- ScAl₇N₈ in Cm, no. 8, Ir incorporated on the Sc sublattice (Ir_Sc), ordered alloy: DFT-r2SCAN (remark: the spin is unsure) no. of unpaired electrons for defect charge -3 1, no. of unpaired electrons for defect charge -4 0.0, μ_Ir in the PAW sphere at defect charge state q = +3 0.39 μB, μ_Ir in the PAW sphere at defect charge state q = +1 0.54 μB, μ_Ir in the PAW sphere at defect charge state q = 0 1.12 μB, μ_Ir in the PAW sphere at defect charge state q = -1 1.72 μB
- a-Al₂O₃ on a-InGaZnO₄, O vacancy with added N (charge 0; spin moment 1 μB; 1.4 Å into the amorphous Al2O3 from the interface; nearest its centre are N at 0.0 Å, Al at 1.8 Å and Al at 1.9 Å) in a stack: PBEsol on HSE06 geometries (remark: atoms' shifts narrowly missed their lab check; one small model of the interface) defect-induced Al 2p BE shift in the initial-state approximation (one atom, 3.6 Å from the defect center) 0.03 eV
- interstitial O atom in the vicinity of the a-HfO₂/a-InGa₃Zn₂O₈ interface, interface 2, 1.0 Å into a-InGa₃Zn₂O₈, bonds to 1 Hf + 1 In + 2 O (q = +2) and to 2 Hf + 1 In (q = -2): DFT-HSE06 (remark: one site in one model; the defect moves or rebonds away from this site; this method missed its lab check) a_iso (17O, atom with the most spin, q = -1) -62.7 MHz
- otherwise clean (110)-oriented InAs surface, reaction Al(CH3)2* → AlCH3* + CH3* (decomposition of an adsorbed fragment; the group's CH3 moves to a surface In atom that is bonded to its site, and its Al atom bonds to a surface As atom that is two bonds from its site) at two bonded surface atoms (In-CH3 and As-Al(CH3)2), 1.57 nm² supercell: r2SCAN+rVV10 (remark: this method missed its lab check on barriers; the surface rearranged as it relaxed) activation energy from the start of the reaction path 0.88 eV, reverse reaction barrier 0.33 eV